Simulation summary

gaseous SiMe(NHMe) (name: methyl(methylamido)silicon) was studied in G0W0@ωB97X-D3(BJ)//ωB97X-D3(BJ) (remark: not checked against measurements), where its vertical ionization energy from occupied level 10 (counted from the HOMO, degenerate levels as one) equals 21.8 eV, its vertical ionization energy from occupied level 11 (counted from the HOMO, degenerate levels as one) equals 22.5 eV and its vertical ionization energy from occupied level 12 (counted from the HOMO, degenerate levels as one) equals 27.5 eV.